Simulation summary

crystal	symmetry	case	theory	threshold energy for strong absorption (10 per micrometer) [eV]	reflectivity at 589 nm [%]	refractive index n (λ = 589 nm)	imaginary part of the refractive index at 589 nm	refractive index n (λ = 193 nm)	imaginary part of the refractive index at 193 nm
Cl5Rb2Tl	#107	on the lattice of Cs2TlCl5	B3PW91	4.392	6.157	1.660	0.000	2.168	0.643